| Compound | Case | Method | Remark | Result |
|---|---|---|---|---|
| a-HfO2 slab with 6.7 surface OH per nm² | reaction O-H* + HfCp2Me2 → O-Hf(C5H5)2Me* + CH4 (HfCp2Me2 = bis(cyclopentadienyl)dimethylhafnium) at a full inhibitor layer of (dimethylamino)trimethylsilane (bound by SiMe3(NMe2) + H* → SiC3H9* + C2H7N; 2.5 per nm²), supercell area 1.19 nm², p_gas = 10 Pa | transition-state theory on r2SCAN+rVV10 | not checked against measurements; one patch of a glass that a learned potential made; with estimated vibrations | log10(net TOF / s⁻¹) at 150 °C, without competing reactions -19.6; log10(net TOF / s⁻¹) at 250 °C, without competing reactions -16.4; log10(net TOF / s⁻¹) at 350 °C, without competing reactions -14.2 |
| hydroxylated α-cristobalite SiO2(101) (4.9 single silanols/nm²) | reaction O-H* + MoOCl4 → O-MoCl4(OH)*, supercell area 1.63 nm², p_gas = 10 Pa | transition-state theory on rev-vdW-DF2//r2SCAN+rVV10 | this method missed its lab check on sticking probabilities; a higher saddle may lie on the way; the product can fall back, so it assumes a further step that takes 1 s; with estimated vibrations | log10(net TOF / s⁻¹) at 150 °C, without competing reactions -9.6; log10(net TOF / s⁻¹) at 250 °C, without competing reactions -10.4; log10(net TOF / s⁻¹) at 350 °C, without competing reactions -10.9; log10(net TOF / s⁻¹) at 450 °C, without competing reactions -11.2 |
| pristine Ru(0001) | reaction HfCp(NMe2)3 → Hf(C5H5)(NMe2)2* + NMe2* (HfCp(NMe2)3 = (cyclopentadienyl)tris(dimethylamido)hafnium) at a full inhibitor layer of hexafluoroacetylacetone (enol) (bound by Hhfac → C5HO2F6* + ½ H2; 2.5 per nm²), supercell area 1.57 nm², p_gas = 10 Pa | transition-state theory on r2SCAN+rVV10 | not checked against measurements; from a constrained structure, not a true saddle; the final products' energy is unknown; the inhibitors move aside, over an unknown barrier; with estimated vibrations | log10(net TOF / s⁻¹) at 150 °C, without competing reactions -28.2; log10(net TOF / s⁻¹) at 250 °C, without competing reactions -24.2; log10(net TOF / s⁻¹) at 350 °C, without competing reactions -21.4 |
| amorphous Si3N4 with 4.3 NH2 and 4.3 NH per nm², carrying the product of N-H* + RuCp2 → N-Ru(C5H5)* + CpH | reaction Ru(C5H5)* + H2 → RuH* + CpH, supercell area 1.16 nm², p_gas = 10 Pa | transition-state theory on rev-vdW-DF2//r2SCAN+rVV10 | not checked against measurements; from a constrained structure, not a true saddle; its edge-sharing tetrahedra may be unusually reactive; one patch of a glass that a learned potential made; the reference surface relaxed to a lower form; the slab has a lower form; the surface rearranged as it relaxed; with estimated vibrations | log10(net TOF / s⁻¹) at 150 °C, without competing reactions -26.9; log10(net TOF / s⁻¹) at 250 °C, without competing reactions -20.5; log10(net TOF / s⁻¹) at 350 °C, without competing reactions -16.1; log10(net TOF / s⁻¹) at 450 °C, without competing reactions -13.0 |
| bare W(110) | reaction HfCl4 → HfCl3* + Cl* at a full inhibitor layer of diethyl disulfide (bound by Et2S2 → 2 C2H5S*; 2.7 per nm²), 1.48 nm² cell, gas at 10 Pa | transition-state theory on rev-vdW-DF2//r2SCAN+rVV10 | not checked against measurements; from a constrained structure, not a true saddle; the inhibitors move aside, over an unknown barrier; the product can fall back, so it assumes a further step that takes 1 s; the top may be a constrained point on the way into the layer; with estimated vibrations | log10(net TOF / s⁻¹) at 150 °C, without competing reactions -10.3; log10(net TOF / s⁻¹) at 250 °C, without competing reactions -11.0; log10(net TOF / s⁻¹) at 350 °C, without competing reactions -11.5 |
| a-Al2O3 slab with 7.2 surface OH per nm² | reaction [C3H7O]* + Mo(CO)6 → [C3H7O]Mo(CO)5* + CO at a full inhibitor layer of isopropanol (bound by iPrOH + OH* → C3H7O* + H2O; 3.6 per nm²), less one molecule per cell,, supercell area 1.11 nm², p_gas = 10 Pa | transition-state theory on optB88-vdW//r2SCAN+rVV10 | not checked against measurements; one patch of a glass that a learned potential made; the slab has a lower form; with estimated vibrations | log10(net TOF / s⁻¹) at 150 °C, without competing reactions -7.3; log10(net TOF / s⁻¹) at 250 °C, without competing reactions -5.9; log10(net TOF / s⁻¹) at 350 °C, without competing reactions -5.0 |